{"formula": "BaZn2", "sg": "Imma", "xc": "r²SCAN", "imaginary dielectric function ε_2 (interband only) at 3 eV": 11, "imaginary dielectric function ε_2 (interband only) at 5 eV": 3.8}
{"formula": "Ti5GaSb2", "sg": "I4/mcm", "xc": "r²SCAN", "formation energy per atom [eV per atom]": -0.6}